{"formula": "MgVO3", "sg": "Cmcm, no. 63", "case": "Ni-on-Mg substitution (Ni_Mg), substituted fraction x = 1/6", "xc": "HSE06", "substitution energy E_sub [eV]": 3.1}
{"formula": "Sn2HgS3", "sg": "I4/mmm, no. 139", "case": "(110) facet, 11.5 Å thick film", "xc": "HSE06", "remark": "doubtful: it includes the strain energy of another functional's geometry", "specific surface energy [J m⁻²]": -0.1}